First-principles data

Within r2SCAN+rVV10//rev-vdW-DF2, the Si-terminated TiSi(210) slab with SiH$_{3}$Br adsorbed (bulk axes b < c < a) (remark: the same calculation in rev-vdW-DF2 missed its lab check on binding energies) is found to have a harmonic free energy of adsorption at 10 Pa (200 °C) of -0.38 eV, a harmonic free energy of adsorption at 10 Pa (300 °C) of -0.12 eV and a harmonic free energy of adsorption at 10 Pa (400 °C) of 0.14 eV.
Hf at an interstitial site (Hf$_{i}$) in Si (charge 0, spin 1, about C3v symmetry, nucleus: Si with 4 Si at 2.34 to 2.46 Å and 1 Hf at 2.77 Å, 2.77 Å from the atom with the most spin, mean of 3 alike) was studied in HSE06 hybrid DFT (remark: the ground state is unsure; sensitive to the k-mesh; the isotropic part lacks core polarization), where its principal ²⁹Si hyperfine value (smallest in size) equals 3.06 MHz, its principal ²⁹Si hyperfine value (middle in size) equals 3.96 MHz and its principal ²⁹Si hyperfine value (largest in size) equals -13.9 MHz.
The ligand transfer F* + SiHCl(CH3)2 → Cl* + SiHF(CH3)2, which hands Cl to a top Hf atom (originally bonded to 5 F and 3 O) on fluorine-terminated m-HfO$_{2}$($\bar{1}$11) with a F surface density of 18.3 nm⁻² (1.31 nm² cell) was studied in rev-vdW-DF2//r2SCAN+rVV10 (remark: not checked against measurements; the ligand ends on another atom; the starting site has a lower form; the surface is metastable, as it has a lower form), where its reaction energy (from the separated reactants to the separated products) equals 0.09 eV.
Within r2SCAN meta-GGA, substitutional Zr on the Ni sublattice at an anti-phase boundary on (110) in NiAl (Pm$\bar{3}$m, No. 221) (with a shift of 1/2[1-11], after sliding sideways from the ideal structure) (remark: not checked against measurements) is found to have a segregation energy (on the site nearest the fault plane, negative if bound) of -0.859 eV.
A Ga atom (bonded to 4 O; 2.91 Å from the defect) at an O vacancy (charge +2; the missing O was bonded to 1 Ga and 2 Zn; nearest metals Ga at 2.3 Å, Zn at 2.9 Å, Ga at 2.9 Å, Zn at 2.9 Å and Ga at 3.3 Å) in amorphous Ga-Zn oxide (Ga:Zn = 5:1) was studied in LAK on r2SCAN geometries (remark: such values missed their lab check; a learned potential made the glass), where its quadrupole coupling C_Q of ⁷¹Ga equals 20.1 MHz.
A missing O atom (V$_{O}$) in MgO (in its lowest form at each charge) was studied in r2SCAN meta-GGA (remark: not checked against measurements), where its isotropic principal value of the elastic dipole (positive if it expands the crystal) (charge 0) equals 2.3 eV.
An H atom (neighbours Ga at 1.55 Å (which has 4 O); nearest O at 2.52 and 2.56 Å) at an O vacancy holding one H (charge 0; as H on metal; the missing O was bonded to 3 Ga; nearest metals Ga at 1.2 Å, Ga at 1.8 Å, Ga at 2.5 Å, Ga at 3.1 Å and Ga at 3.2 Å) in glassy Ga$_{2}$O$_{3}$ was studied in r2SCAN meta-GGA (remark: a learned potential made the glass; this form is never the stable one in HSE06), where its net s spin on the atom (in its PAW sphere) equals 0.005 electrons.
Within rev-vdW-DF2, alpha-B (R-3m) is found to have a highest phonon frequency, without LO-TO splitting of 1175 cm-1, a zero-point energy of 0.130 eV/atom and a vibrational entropy at 298 K per mole of formula units of 5.6 J/(mol K).
zincblende Ga$_{0.75}$Sc$_{0.25}$N with 12.5% B cation substitution (stress-free, one quasi-random Ga30Sc12B6N48 cell) was studied in r2SCAN+rVV10, where its effective coordination number of N equals 3.1 and its mean bond length of N equals 1.840 Å.
a free-standing (111) film of 4 cation layers cut from cubic (fluorite, Fm-3m) CeO2 (bare) was studied in r2SCAN+rVV10 (remark: not checked against measurements), where its surface stress along the cell's 7.67 Å edge (positive if tensile) equals 3.59 N/m, its surface stress perpendicular to the cell's 7.67 Å edge (positive if tensile) equals 3.59 N/m and its magnitude of the shear surface stress along the cell's 7.67 Å edge equals 0.00 N/m.
ZrO$_{2}$ with the monoclinic P21/c structure and dual cation substitution by Sc (6.25%) and Mo (3.12%) (stress-free, one quasi-random Zr29Sc2MoO64 cell) was studied in DFT-LDA (remark: not checked against measurements), where its calculated band gap (counting any defect levels) equals 1.85 eV.
the decomposition of surface-bound WHBr to surface-bound WBr and hydrogen adatom on W(110) was studied in rev-vdW-DF2, where its W-H distance in the transition state (breaking bond) equals 2.88 Å, its magnitude of the transition state's imaginary frequency (rigid slab) equals 683 cm-1, its net Bader charge on the adsorbate in the transition state equals -0.57 e and its zero-point correction to the forward barrier equals -0.06 eV.
Within non-spin-polarized r2SCAN+rVV10//rev-vdW-DF2 in VASP, the reaction CCHCHCCHC* → CCHCHC* + CHC* on C49-TiSi2(021) (remark: the same calculation in rev-vdW-DF2 missed its lab check; these minima needn't be the lowest) is found to have a forward barrier from the local minimum just before the transition state of 1.143 eV and a reverse barrier from the local minimum just after the transition state of 0.117 eV.
The reaction MoO2Cl* + H2 → MoHOCl(OH)* on amorphous TiO$_{2}$ with 4.1 OH per nm², carrying the product of O-H* + MoO$_{2}$Cl$_{2}$ → O-MoO$_{2}$Cl* + HCl (1.46 nm² cell) was studied in ωB97M-V//r2SCAN+rVV10 (remark: not checked against measurements; one patch of a glass that a learned potential made; the precursor's own reaction is doubtful), where its activation barrier (from the adsorbed state) equals 1.73 eV, its transition-state energy (relative to the separated reactants) equals 1.67 eV and its reaction energy (from the separated reactants to the adsorbed products) equals -0.14 eV.
A Zn atom (bonded to 4 O at 1.95 to 2.17 Å) in In-Ga-Zn oxide (amorphous, 1:1:2 metal atomic ratio) (defect-free, quenched sample 4) was studied in r2SCAN with semicore states (remark: such values missed their lab check; a learned potential made the glass), where its quadrupole coupling C_Q of ⁶⁷Zn equals 23.6 MHz.
an O vacancy holding one H in amorphous In-Zn oxide (In:Zn = 1:5) (Fermi level at the conduction band minimum, against ½O2 and ½H2) was studied in DD-PBE0 (remark: a learned potential made the glass; not checked against measurements; some of its traps are shallow in r2SCAN, and may ionise in a larger cell), where its standard deviation over sites of the formation energy (charge -1) equals 0.58 eV.
Within r2SCAN+rVV10, the reaction Si-CH3 + HF → Si-F + CH4 of one molecule with one Si-CH3 bond in organosilicate glass (SiCOH) with CH3/Si = 2/3 (Si$_{27}$C$_{18}$O$_{45}$H$_{54}$ model) (at one 1.83 Å bond picked as typical, with the attacked Si bonded to 3 O and 1 C, and the leaving C to 3 H and 1 Si at angles of 108°, 111° and 113° to the bond) (remark: not checked against measurements; the glass is a bond-switching model) is found to have an energy of the molecule beside the bond before it reacts (relative to the free gas and the empty glass) of -0.43 eV.
Within ωB97M-V//ωB97X-D3(BJ), the gas-phase dissociation Ir(allyl)2⁺ → Ir(allyl)⁺ + allyl (remark: not checked against measurements) is found to have a dissociation energy at 0 K of 3.83 eV.
A Zn atom (bonded to 4 O; 3.19 Å from the defect) at an O vacancy (charge +2; the missing O was bonded to 1 In and 3 Zn; nearest metals Zn at 1.7 Å, In at 2.0 Å, Zn at 2.6 Å, Zn at 3.1 Å and Zn at 3.2 Å) in amorphous InZnO_x (In/Zn = 1/3) was studied in r2SCAN meta-GGA (remark: not checked against measurements; a learned potential made the glass; without the cell's charged background, about 0.2 eV higher per unit of positive charge; with the core hole its sign may differ), where its initial-state Zn 1s binding-energy shift (relative to its element's mean in the defect-free film) equals -0.17 eV and its initial-state Zn 1s binding-energy shift (relative to the same atom without the defect) equals -0.28 eV.
Within CCSD(T)//ωB97X-D3(BJ), the gas-phase ion-pair formation e⁻ + EtCOOH → CH3CH2CO⁺ + OH⁻ + e⁻ (parent molecule: propionic acid) (remark: not checked against measurements) is found to have a thermochemical threshold energy at 0 K of 9.60 eV.
Within ωB97M-V//r2SCAN+rVV10, the reaction N-H* + Mo(NtBu)2(NMe2)2 → N-Mo(NtBu)2(NMe2)* + HNMe2 (Mo(NtBu)2(NMe2)2 = bis(tert-butylimido)bis(dimethylamido)molybdenum) on amorphous Si3N4 with 4.3 NH2 and 4.3 NH per nm² (2.33 nm² cell) (remark: r2SCAN+rVV10 missed its lab check on barriers; its edge-sharing tetrahedra may be unusually reactive; one patch of a glass that a learned potential made; the slab has a lower form) is found to have an activation barrier (from the adsorbed state) of 0.79 eV and a transition-state energy (relative to the separated reactants) of -0.42 eV.
Within LAK on r2SCAN geometries, an O atom (bonded to 1 In, 1 Ga and 2 Zn; 3.35 Å from the defect) at an O vacancy (charge +2; the missing O was bonded to 1 In and 2 Ga; nearest metals In at 2.1 Å, Ga at 2.6 Å, Ga at 2.7 Å, Ga at 2.8 Å and Zn at 3.0 Å) in glassy InGaZnO$_{4}$ (remark: such values missed their lab check; a learned potential made the glass; includes a lasting rearrangement of the glass) is found to have a quadrupole coupling C_Q of ¹⁷O of -2.85 MHz.
Within r2SCAN meta-GGA, an In atom (bonded to 5 O; to 6 O without the defect; 2.32 Å from the defect) at an O vacancy holding one H (charge +1; as H on metal; the missing O was bonded to 1 In and 3 Zn; nearest metals Zn at 1.6 Å, Zn at 2.3 Å, In at 2.3 Å, Zn at 2.9 Å and Zn at 3.6 Å) in amorphous InZnO_x (In/Zn = 1/2) (remark: not checked against measurements; a learned potential made the glass; includes a lasting rearrangement of the glass; without the cell's charged background, about 0.2 eV higher per unit of positive charge; with the core hole its sign may differ) is found to have an initial-state In 1s binding-energy shift (relative to its element's mean in the defect-free film) of 0.07 eV and an initial-state In 1s binding-energy shift (relative to the same atom without the defect) of -0.02 eV.
The etch step (*O)3SnF + HCl(g) → (*O)2SnClF···*OH (HCl adding across the Sn-O back bond; Sn in place of the reacting Si atom) on α-cristobalite SiO$_{2}$(101) surface with 4.9 single silanols/nm² (1.63 nm² cell) was studied in HSE06-D3(BJ)//r2SCAN+rVV10 with a CCSD(T) cluster correction (remark: r2SCAN+rVV10 missed its lab check on barriers), where its activation barrier (from the adsorbed state) equals 0.44 eV, its transition-state energy (relative to the separated reactants) equals -0.03 eV and its reverse barrier equals 0.89 eV.